At the GLLB-SC level, Hf₃ZrO₈ [P-42m, no. 111] shows a mean electron mass of 1.17 electron masses. According to rev-vdW-DF2, PbInNH₂ [P-6m2, no. 187] (remark: doubtful) has a density of states within about 0.2 eV of the Fermi level of 0.126 states/eV per atom.